Calculated properties

According to PBEsol on rescaled r²SCAN geometries, the Mn_Cu + C_i defect complex in cubic copper (Fm-3m) (cell with 108 lattice sites, defect–defect distance 1.86 Å, 4 bridging host atoms, C 5-fold coordinated to Cu) (remark: not checked against measurements) has a binding energy (positive if they attract) of 0.713 eV.
According to rev-vdW-DF2 on r²SCAN+rVV10 geometries, one Ti atom on free-standing graphene with a single C vacancy, at 6% biaxial tension (remark: the same calculation in r2SCAN+rVV10 missed its lab check) has a binding energy (at its deepest site, against the free atom, positive if bound) of 9.56 eV, an energy relative to the free atom (at the transition state for passing through) of -7.55 eV, an energy relative to an adatom on the pristine sheet (at its deepest site) of -7.10 eV and an energy relative to an adatom on the pristine sheet (at the transition state for passing through) of -5.09 eV.
At the rev-vdW-DF2 on r²SCAN+rVV10 geometries level, single Mo adatom on free-standing pristine graphene (remark: the same calculation in r2SCAN+rVV10 missed its lab check) shows a binding energy (at its deepest site, against the free atom, positive if bound) of 0.35 eV and an energy relative to the free atom (at the transition state for passing through) of 6.00 eV.
According to HSE06+rVV10 on r²SCAN+rVV10 geometries, Ga adatom on free-standing 1L 1H-WS2 with one V_W point defect (remark: the same calculation in r2SCAN+rVV10 missed its lab check) has a binding energy (at its deepest site, against the free atom, positive if bound) of 5.81 eV and an energy relative to an adatom on the pristine sheet (at its deepest site) of -4.80 eV.
At the rev-vdW-DF2 on r²SCAN+rVV10 geometries level, one Ir atom on free-standing graphene with a divacancy rebuilt as three pentagons and three heptagons (remark: the same calculation in r2SCAN+rVV10 missed its lab check) shows a binding energy (at its deepest site, against the free atom, positive if bound) of 3.19 eV, an energy relative to the free atom (at the transition state for passing through) of -1.36 eV, an energy relative to an adatom on the pristine sheet (at its deepest site) of -1.68 eV and an energy relative to an adatom on the pristine sheet (at the transition state for passing through) of 0.15 eV.
At the RPBE on r²SCAN+rVV10 geometries level, one Ti atom on free-standing monolayer 1H-WS2 with one S vacancy in the upper face (remark: the same calculation in r2SCAN+rVV10 missed its lab check) shows a binding energy (at its deepest site, against the free atom, positive if bound) of 4.42 eV, an energy relative to the free atom (at the transition state for passing through) of 0.44 eV, an energy relative to an adatom on the pristine sheet (at its deepest site) of -2.88 eV and an energy relative to an adatom on the pristine sheet (at the transition state for passing through) of 1.98 eV.
At the r²SCAN+rVV10 level, single Ru atom on freestanding 1T-PtSe2 monolayer with two Se vacancies at nearest sites on opposite faces (remark: this method missed its lab check; a lower state that displaces an atom of the sheet isn't counted) shows a binding energy (at its deepest site, against the free atom, positive if bound) of 5.23 eV, an energy relative to bulk Ru (at its deepest site) of 1.44 eV and an energy relative to an adatom on the pristine sheet (at its deepest site) of -2.21 eV.
According to HSE06+rVV10 on r²SCAN+rVV10 geometries, an isolated Mn atom on suspended defect-free graphene, strained 6% biaxially in tension (remark: the same calculation in r2SCAN+rVV10 missed its lab check) has a binding energy (at its deepest site, against the free atom, positive if bound) of 0.54 eV and an energy relative to the free atom (at the transition state for passing through) of 2.90 eV.